DFT results

1. Mg₂CdZnTe₄ (P3m1, trigonal), P3m1 configuration, 10% heteroatomic pairs: HSE06+D3(BJ) (remark: doubtful: it includes the strain energy of another functional's geometry) total energy with respect to the P3m1 configuration with 20% unlike-atom pairs -0.779 meV/atom